Calculated properties

| Compound | Case | Theory | Instantaneous restoring force experienced by N at time 62.61 fs [eV/Å] |
|---|---|---|---|
| bare TiN(100) slab | recoil ejection of N from the surface, kick along the outward normal to the N atom, which has 5 N-Ti bonds to the surface and is outermost, 0.71 nm² cell at 0 K, one trajectory after a recoil of 9.635 eV | r2SCAN molecular dynamics | 0.28 |